Computed values

At the r2SCAN meta-GGA level, Nb1 Sn1 (#63) shows an absorption cross section per unit volume of a small sphere in water from 400 to 700 nm of 12 μm²/μm³ and an absorption cross section per unit volume of a small sphere in water from 700 to 1350 nm of 4.3 μm²/μm³.
According to r2SCAN meta-GGA, Ag1 In3 Zr4 (#139) has an absorption cross section per unit volume of a small sphere in water from 400 to 700 nm of 16 μm²/μm³ and an absorption cross section per unit volume of a small sphere in water from 700 to 1350 nm of 6.9 μm²/μm³.
According to r2SCAN+rVV10, Al2 Ba2 La1 P4 (#12) has an absorption cross section per unit volume of a small sphere in water from 400 to 700 nm of 6.8 μm²/μm³ and an absorption cross section per unit volume of a small sphere in water from 700 to 1350 nm of 7.9 μm²/μm³.
At the r2SCAN meta-GGA level, Ba2 Ga1 Ge1 Pd6 (#12) shows an absorption cross section per unit volume of a small sphere in water from 400 to 700 nm of 17 μm²/μm³ and an absorption cross section per unit volume of a small sphere in water from 700 to 1350 nm of 6.6 μm²/μm³.
According to r2SCAN meta-GGA, Ca1 Pd2 Zn3 (#63) has an absorption cross section per unit volume of a small sphere in water from 400 to 700 nm of 26 μm²/μm³ and an absorption cross section per unit volume of a small sphere in water from 700 to 1350 nm of 4.6 μm²/μm³.
At the r2SCAN meta-GGA level, Sr2RhZn (Amm2) shows an absorption cross section per unit volume of a small sphere in water from 400 to 700 nm of 22 μm²/μm³ and an absorption cross section per unit volume of a small sphere in water from 700 to 1350 nm of 7.7 μm²/μm³.
According to r2SCAN meta-GGA, Li2CuP (P63/mmc) has an absorption cross section per unit volume of a small sphere in water from 400 to 700 nm of 5.0 μm²/μm³ and an absorption cross section per unit volume of a small sphere in water from 700 to 1350 nm of 0.95 μm²/μm³.
According to r2SCAN meta-GGA, Ca3 In2 Ni7 (#166) has an absorption cross section per unit volume of a small sphere in water from 400 to 700 nm of 23 μm²/μm³ and an absorption cross section per unit volume of a small sphere in water from 700 to 1350 nm of 5.1 μm²/μm³.
According to r2SCAN meta-GGA, Sr2RhPt3As4 (P-4m2) has an absorption cross section per unit volume of a small sphere in water from 400 to 700 nm of 24 μm²/μm³ and an absorption cross section per unit volume of a small sphere in water from 700 to 1350 nm of 6.5 μm²/μm³.
At the r2SCAN meta-GGA level, Al1 In1 Mg1 (#12) shows an absorption cross section per unit volume of a small sphere in water from 400 to 700 nm of 4.1 μm²/μm³ and an absorption cross section per unit volume of a small sphere in water from 700 to 1350 nm of 1.1 μm²/μm³.
At the r2SCAN meta-GGA level, Co1 Ti1 V1 (#63) shows an absorption cross section per unit volume of a small sphere in water from 400 to 700 nm of 9.6 μm²/μm³ and an absorption cross section per unit volume of a small sphere in water from 700 to 1350 nm of 3.9 μm²/μm³.
At the r2SCAN meta-GGA level, ordered Ta₀.₅Nb₀.₅Ga (#26) shows an absorption cross section per unit volume of a small sphere in water from 400 to 700 nm of 13 μm²/μm³ and an absorption cross section per unit volume of a small sphere in water from 700 to 1350 nm of 4.9 μm²/μm³.
According to r2SCAN meta-GGA, Sc1 Ti2 W1 (#123) has an absorption cross section per unit volume of a small sphere in water from 400 to 700 nm of 13 μm²/μm³ and an absorption cross section per unit volume of a small sphere in water from 700 to 1350 nm of 5.6 μm²/μm³.
At the r2SCAN meta-GGA level, Ag4 La3 Mg1 (#123) shows an absorption cross section per unit volume of a small sphere in water from 400 to 700 nm of 26 μm²/μm³ and an absorption cross section per unit volume of a small sphere in water from 700 to 1350 nm of 6.0 μm²/μm³.
According to r2SCAN meta-GGA, Al5 Rh6 Zn1 (#65) has an absorption cross section per unit volume of a small sphere in water from 400 to 700 nm of 16 μm²/μm³ and an absorption cross section per unit volume of a small sphere in water from 700 to 1350 nm of 6.2 μm²/μm³.
At the r2SCAN meta-GGA level, Si2 Y1 Zn4 (#65) shows an absorption cross section per unit volume of a small sphere in water from 400 to 700 nm of 12 μm²/μm³ and an absorption cross section per unit volume of a small sphere in water from 700 to 1350 nm of 3.7 μm²/μm³.
According to r2SCAN+rVV10, AsSe5 (Cm) has an absorption cross section per unit volume of a small sphere in water from 400 to 700 nm of 7.1 μm²/μm³ and an absorption cross section per unit volume of a small sphere in water from 700 to 1350 nm of 5.1 μm²/μm³.
At the r2SCAN meta-GGA level, Ag1 In6 Sr1 (#123) shows an absorption cross section per unit volume of a small sphere in water from 400 to 700 nm of 12 μm²/μm³ and an absorption cross section per unit volume of a small sphere in water from 700 to 1350 nm of 3.9 μm²/μm³.
According to r2SCAN meta-GGA, Au4 Zn4 Zr3 (#71) has an absorption cross section per unit volume of a small sphere in water from 400 to 700 nm of 16 μm²/μm³ and an absorption cross section per unit volume of a small sphere in water from 700 to 1350 nm of 4.8 μm²/μm³.
According to r2SCAN meta-GGA, In3 Zn1 (#166) has an absorption cross section per unit volume of a small sphere in water from 400 to 700 nm of 5.3 μm²/μm³ and an absorption cross section per unit volume of a small sphere in water from 700 to 1350 nm of 1.9 μm²/μm³.
According to r2SCAN meta-GGA, Al1 Au8 Hf2 (#71) has an absorption cross section per unit volume of a small sphere in water from 400 to 700 nm of 16 μm²/μm³ and an absorption cross section per unit volume of a small sphere in water from 700 to 1350 nm of 4.8 μm²/μm³.
According to r2SCAN meta-GGA, Co3 Cu1 Zr2 (#194) has an absorption cross section per unit volume of a small sphere in water from 400 to 700 nm of 13 μm²/μm³ and an absorption cross section per unit volume of a small sphere in water from 700 to 1350 nm of 3.3 μm²/μm³.
At the r2SCAN meta-GGA level, Au1 C2 Hf4 Si1 (#187) shows an absorption cross section per unit volume of a small sphere in water from 400 to 700 nm of 16 μm²/μm³ and an absorption cross section per unit volume of a small sphere in water from 700 to 1350 nm of 6.6 μm²/μm³.
At the r2SCAN meta-GGA level, As4 P1 Se3 Y8 (#166) shows an absorption cross section per unit volume of a small sphere in water from 400 to 700 nm of 8.5 μm²/μm³ and an absorption cross section per unit volume of a small sphere in water from 700 to 1350 nm of 21 μm²/μm³.